DFT results

We ran optB86b-vdW on the (101) surface of Hf2Rh2Au in P4/mbm (10.3 Å film) (remark: doubtful: it includes the strain energy of another functional's geometry) and found that its E_surf is 2.05 J/m^2. We ran PBEsol on the (112̄0) surface plane of potassium chromite (KCrO₂) in P6₃/mmc, no. 194 (7.6 Å film) (remark: not the ground state) and found that its E_surf is 1.05 J/m^2. We ran PET-OMat-S (machine-learned potential) on a (100)-oriented Pt₇SnSb₂ surface in I4/mmm, no. 139 (4.0 Å film) and found that its E_surf is 1.14 J/m^2. We ran LDA on a (101̄0)-oriented V₂Mo₃Cr₄ surface in P3̄m1, no. 164 (10.9 Å film) (remark: doubtful: it includes the strain energy of another functional's geometry) and found that its E_surf is 3.64 J/m^2. We ran r2SCAN+D3(BJ) on the (100) surface of RbLiWO4 in I-4 (14.4 Å film) and found that its E_surf is 0.42 J/m^2. When a (110)-oriented Fr₃FeF₆ surface in Fm3̄m, no. 225 (10.1 Å film) is calculated with PBEsol, the E_surf is 0.23 J/m^2. We ran r2SCAN on a (010)-oriented La₃RuTe surface in C2/m, no. 12 (8.6 Å film) and found that its E_surf is 0.76 J/m^2. When a (110)-oriented Y₃Pt₂Si₃ surface in Cmcm, no. 63 (7.8 Å film) is calculated with optPBE-vdW (remark: doubtful: it includes the strain energy of another functional's geometry), the E_surf is 1.76 J/m^2. We ran r2SCAN on a (100)-oriented Ca₂Pd₆Sb surface in C2/m, no. 12 (4.7 Å film) and found that its E_surf is 1.19 J/m^2. We ran PBEsol on a (100)-oriented LaRhNiAl₂ surface in P4/nmm, no. 129 (6.4 Å film) and found that its E_surf is 1.55 J/m^2. We ran mBEEF on a (101)-oriented Ir₂Ni surface in I4/mmm, no. 139 (10.4 Å film) (remark: doubtful: it includes the strain energy of another functional's geometry) and found that its E_surf is 2.86 J/m^2. When a (110)-oriented FeRhAl₂ surface in P4/mmm, no. 123 (4.1 Å film) is calculated with MACE-MPA-0 (machine-learned potential), the E_surf is 1.85 J/m^2. When the (110) surface of C49 TiSi2 in Cmcm (6.8 Å film) is calculated with HSE12s (remark: doubtful: it includes the strain energy of another functional's geometry), the E_surf is 2.13 J/m^2. When a (101̄0)-oriented Y₃Pd₂Sn₃ surface in P6̄2m, no. 189 (6.5 Å film) is calculated with r2SCAN+SOC (remark: doubtful: it includes the strain energy of another functional's geometry), the E_surf is 1.34 J/m^2. We ran LDA on the (10-10) surface of NbIrIn in P-62m (13.3 Å film) (remark: doubtful: it includes the strain energy of another functional's geometry) and found that its E_surf is 2.45 J/m^2. We ran PBEsol on a (110)-oriented MgTaRu₂ surface in Fm3̄m, no. 225 (4.4 Å film) and found that its E_surf is 2.35 J/m^2.